Calculated properties

In the lab, unstrained GaAs (zinc-blende, F-43m) shows a density of 5.317 g/cm³ (X-ray density from lattice constant). We ran PBEsol on zinc-blende gallium arsenide in F-43m, no. 216 (-2% biaxial strain in the (110) plane) and found that its ρ is 5.449 g/cm3, its avg. NN distance rNN is 2.418 Å, its minimum distance from Ga to its nearest neighbors is 2.418 Å, its maximum first-shell Ga–neighbour separation r_max is 2.440 Å and its strain perpendicular to the (110) plane is 1.218 %.
When iron germanium sulfide (Fe2GeS4) in Fd-3m, no. 227 is calculated with PBEsol, the ρ is 4.704 g/cm3, the avg. NN distance rNN is 2.257 Å, the cell parameter a is 9.592 Å and the average distance from the S site to its first coordination shell is 2.237 Å.